First-principles data

Within r2SCAN on r2SCAN+rVV10 geometries, 2H-MoTe2 (P63/mmc) with P on 2.08% of the Te sites (5.4×10²⁰ cm⁻³) (bulk layered crystal, periodic array of neutral dopants, at the undoped r2SCAN+rVV10 lattice, no spin-orbit coupling) (remark: not checked against measurements; its carriers are neither clearly free nor bound; the valence band edge is ill-defined) is found to have a ΔE_VBM (doped − undoped, lowest sublevel, minority spin) of -0.169 eV, a spectral weight of the lowest sublevel of the split VB edge for minority spin of 54 %, a doping-induced valence-band-edge shift ΔEv for the second-lowest split component (minority spin) of 0.338 eV and a spectral weight of the next-to-lowest minority-spin level formed by the splitting of the top of the valence band of 43 %.

Within DFT (PBEsol), Pbca-Hf₀.₅Zr₀.₅O₂ (antipolar orthorhombic polymorph) (Hf₁₆Zr₁₆O₆₄ SQS supercell, one configuration, matched to the polar phase's (001) plane at +1% biaxial strain, own lowest-energy orientation) (remark: not checked against measurements) is found to have a calculated band gap of 3.93 eV.

an isolated pair of neutral Co and Ir atoms (lowest electronic state found, relative to the separate atoms) was studied in scalar-relativistic PBE0 (remark: not checked against measurements; lacks spin-orbit coupling, which matters here), where its pair potential V(r) at r = 1 Å equals 139.7 eV, its pair potential V(r) at r = 1.1 Å equals 83.10 eV, its pair potential V(r) at r = 1.2 Å equals 49.40 eV, its pair potential V(r) at r = 1.3 Å equals 29.10 eV, its pair potential V(r) at r = 1.4 Å equals 16.77 eV and its pair potential V(r) at r = 1.5 Å equals 9.147 eV.

Within ωB97X-D3(BJ), gaseous RuBr2(CO)2⁺ (doublet, cation of: dibromodicarbonylruthenium) (remark: a ground state's spin is unsure) is found to have an energy of zero-point vibrations of 0.520 eV, a lowest harmonic frequency of 54 cm-1 and a maximum harmonic vibrational wavenumber of 2288 cm-1.